First-principles data

| crystal | space group | system | functional | energy of formation [eV] |
|---|---|---|---|---|
| TaCu₂LaBa₂O₈ | P4/mmm | neutral O monovacancy (next to 2 Ta), 28-atom cell, from the pure elements | GGA-PBEsol | 5.11 |
| NiAl4 | C2/m | neutral Al vacancy, 30-atom cell, Ni-rich | PET-OMat-S (machine-learned potential) | 0.07 |
| Al₃PAsSb | Cm | neutral antisite P on the Sb sublattice, 36-atom cell, from the pure elements | GGA-PBEsol | -0.82 |
| ordered W₀.₂₅Mo₀.₇₅SSe | P3m1 | neutral Mo monovacancy (site 1 of 3), 36-atom cell, from the pure elements | MACE-MPA-0+D3(BJ) (machine-learned potential) | 4.48 |